PBE run on CsMoF6 (space group C2/m) finished: volume = 20.5 Å³ per atom
r2SCAN run on O2RbSm (space group R-3m, #166) finished: density = 6.10 g/cm³, energy above competing phases = -111 meV/atom
r2SCAN run on Ir2NiTa (space group Pmma, #51) finished: largest atomic moment = 0.28 μB, magnetisation = 0.00 T, size of the spin polarisation at Fermi level = 0.0 %, lead of parallel spins over the best other order = 0.0 meV per magnetic atom
r²SCAN+U run on Cs2Ra2V3F12 (space group R-3) finished: theoretical least direct gap = 2.72 eV
r2SCAN run on FeGa2 (space group I4/mmm, #139) finished: density = 6.94 g/cm³, energy above competing phases = 54 meV/atom, cohesive energy = 3.50 eV/atom, states at Fermi level = 0.41 per eV per atom
r²SCAN+rVV10 run on CsC8P (space group P-1) finished: formation energy = -0.04 eV per atom
r2SCAN run on As3IrRh2Ti3 (space group P3m1, #156) finished: density = 8.38 g/cm³, energy above competing phases = 0 meV/atom, cohesive energy = 5.52 eV/atom
r2SCAN run on CNTh2 (space group I4_1/amd, #141) finished: formation energy = -1.10 eV per atom